Relaxed structures from a DFT study of Ti on Si's site next to a vacancy of Si in SiC (P63mc)

They can include metastable forms and reference structures, such as a clean host or a free molecule. Learned potentials proposed many of the starting structures, and made any amorphous part.

A periodic cell (C80Si78Ti, charge -3, net moment 1 μB), relaxed in HSE06:
159
Lattice="-6.1558 10.6622 0 7.6948 -2.6655 -10.0772 -12.3116 -5.3311 0" pbc="T T T"
Si -6.153 -5.312 -10.073
Si -4.618 -2.663 -10.074
Si 1.523 -2.665 -10.073
Si -6.159 -0.015 -10.076
Si 4.613 2.661 -10.074
C -6.16 -5.322 -8.182
C -3.088 -5.335 -8.189
C -7.697 -2.668 -8.187
C -4.618 -2.667 -8.186
C -1.541 -2.666 -8.191
C 4.619 -2.657 -8.193
C 1.535 -2.635 -8.168
C -9.232 -0.004 -8.189
C -6.157 -0.008 -8.184
C -3.081 -0.002 -8.188
C 0 0.005 -8.185
C 3.074 0.003 -8.194
C -10.774 2.666 -8.191
C -7.702 2.661 -8.195
C -4.622 2.661 -8.201
C -1.541 2.665 -8.196
C 1.533 2.668 -8.198
C -6.183 5.32 -8.178
C -3.073 5.33 -8.184
C 0.005 5.333 -8.195
Si -4.622 -6.218 -7.555
Si 0.006 -3.56 -7.569
Si -1.538 -0.891 -7.559
Si 4.611 -0.887 -7.557
Si -9.235 1.775 -7.559
Si -6.156 1.779 -7.566
Si -3.083 1.782 -7.568
Si -0.007 1.781 -7.56
Si 3.071 1.776 -7.556
Si -7.699 4.439 -7.554
Si 1.535 4.443 -7.559
Si -4.609 4.458 -7.592
Si -1.56 4.455 -7.584
Si -3.087 7.093 -7.587
Si -0.005 7.108 -7.564
Si -3.078 -3.557 -7.547
Si -6.154 -3.547 -7.528
Si -7.697 -0.894 -7.545
Si -4.616 -0.897 -7.54
Si 1.537 -0.883 -7.544
C -7.7 -6.217 -5.666
C -9.244 -3.556 -5.686
C -3.077 -3.556 -5.667
C -10.773 -0.89 -5.664
C -7.7 -0.893 -5.664
C -1.538 -0.89 -5.665
C 1.537 -0.882 -5.652
C -12.312 1.777 -5.666
C -9.238 1.773 -5.663
C -6.158 1.777 -5.679
C -3.08 1.78 -5.672
C -0.005 1.778 -5.665
C -10.777 4.441 -5.663
C -7.7 4.431 -5.662
C -4.619 4.437 -5.673
C -1.532 4.44 -5.669
C -6.15 7.103 -5.67
C -3.075 7.113 -5.671
C -6.153 -3.546 -5.641
C -4.614 -0.899 -5.649
Si -3.079 5.331 -5.059
Si -9.235 -5.319 -5.028
Si -6.163 -5.32 -5.032
Si -10.769 -2.671 -5.032
Si -7.698 -2.665 -4.969
Si -1.535 -2.675 -5.04
Si -9.229 -0.007 -5.03
Si -6.159 -0.018 -5.038
Si -3.082 0.001 -5.04
Si -0.003 0.001 -5.035
Si -10.774 2.667 -5.037
Si -7.694 2.657 -5.035
Si -4.622 2.664 -5.044
Si -1.542 2.669 -5.043
Si -9.232 5.332 -5.036
Si -6.155 5.324 -5.049
Si -0.001 5.328 -5.042
Si -4.612 7.996 -5.045
Si -1.543 8 -5.044
Si -4.62 -2.666 -4.922
C -7.811 -2.708 -3.186
C -12.317 0.002 -3.151
C -3.063 0.008 -3.164
C -6.157 0.189 -3.216
C -13.845 2.663 -3.154
C -4.61 2.669 -3.151
C -1.55 2.67 -3.153
C -12.318 5.329 -3.162
C -9.216 5.296 -3.159
C -6.152 5.322 -3.154
C -3.076 5.332 -3.159
C -7.637 7.996 -3.162
C -4.599 7.987 -3.153
C -9.235 -5.349 -3.143
C -10.807 -2.658 -3.147
C -4.474 -2.728 -3.108
C -9.246 -0.003 -3.147
C 0.004 0.001 -3.147
C -10.775 2.663 -3.148
C -7.7 2.655 -3.148
Si -10.764 -4.436 -2.527
Si -7.687 -4.377 -2.537
Si -12.322 -1.778 -2.522
Si -9.203 -1.805 -2.532
Si -3.048 -1.785 -2.547
Si -13.852 0.89 -2.524
Si -10.772 0.884 -2.519
Si -7.704 0.865 -2.505
Si -4.605 0.868 -2.512
Si -1.538 0.891 -2.52
Si -9.228 3.547 -2.52
Si -6.159 3.542 -2.525
Si -15.382 3.554 -2.524
Si -12.313 3.566 -2.522
Si -3.082 3.557 -2.524
Si -10.764 6.22 -2.547
Si -7.698 6.221 -2.534
Si -4.616 6.215 -2.527
Si -6.132 8.881 -2.523
C -2.923 -1.671 -0.684
C -10.792 6.051 -0.684
C -10.772 -4.44 -0.627
C -12.321 -1.765 -0.624
C -9.27 -1.779 -0.626
C -13.859 0.878 -0.626
C -10.777 0.888 -0.623
C -7.708 0.907 -0.618
C -4.612 0.894 -0.621
C -1.518 0.927 -0.623
C -15.381 3.548 -0.624
C -12.331 3.521 -0.625
C -9.225 3.538 -0.622
C -6.159 3.555 -0.627
C -3.083 3.557 -0.625
C -13.857 6.217 -0.628
C -7.701 6.225 -0.634
C -4.618 6.217 -0.627
C -6.119 8.886 -0.625
C -6.272 -1.703 -0.469
Ti -10.834 8.042 -0.297
Si -12.306 -5.326 -0.008
Si -10.78 -2.661 -0.005
Si -7.708 -2.65 -0.016
Si -9.233 -0.011 -0.007
Si -3.054 0.023 -0.011
Si -16.914 2.666 -0.002
Si -10.775 2.663 -0.004
Si -7.699 2.661 -0.001
Si -4.621 2.662 -0.005
Si -15.383 5.336 -0.012
Si -12.327 5.309 -0.021
Si -9.249 5.32 -0.015
Si -6.166 5.334 -0.009
Si -7.68 8.016 -0.014
